{"compound": "monoclinic hafnium oxide", "system": "Ba_Hf–Ta_Hf complex, M_tot = 1 μ_B at q = +2, M_tot = 0 μ_B at q = +1", "method": "HISS", "remark": "such barriers missed their lab check, and real ones can be far lower", "classical capture barrier from the configuration-coordinate curves (electron capture at charge +2) [eV]": 2.35}
{"compound": "3C-SiC", "space_group": "F-43m", "system": "interstitial N, net spin 0 μB at charge +1 and 1 μB at charge 0", "method": "DD-r²SCAN", "remark": "the spin is unsure; a lower electronic state was found; such barriers missed their lab check, and real ones can be far lower", "classical capture barrier from the configuration-coordinate curves (electron capture at charge +1) [eV]": 0.48, "Marcus capture barrier (electron capture at charge +1) [eV]": 0.55, "classical capture barrier from the configuration-coordinate curves (hole capture at charge 0) [eV]": 0.40, "Marcus capture barrier (hole capture at charge 0) [eV]": 0.26}
{"compound": "zinc blende gallium arsenide", "space_group": "F-43m, no. 216", "system": "As_i defect, spin state with total moment 0 μB for defect charge +1 and 1 μB for defect charge 0, metastable form of the defect at charge 0", "method": "HSE06 hybrid DFT", "remark": "one vibration describes it poorly; such barriers missed their lab check, and real ones can be far lower", "classical capture barrier from the configuration-coordinate curves (electron capture at charge +1) [eV]": 0.18}
{"compound": "β-silicon nitride", "system": "Va_N–H_i complex, N site type: 3 × Si at mean 1.74 Å, spin polarization 1 μB at q = -1 and 0 μB at q = -2, metastable minimum used for q = -2", "method": "HSE06 hybrid DFT", "remark": "one charge is never the lowest (negative U); such barriers missed their lab check, and real ones can be far lower", "classical capture barrier from the configuration-coordinate curves (electron capture at charge -1) [eV]": 0.13, "Marcus capture barrier (electron capture at charge -1) [eV]": 0.12, "Marcus capture barrier (hole capture at charge -2) [eV]": 1.92}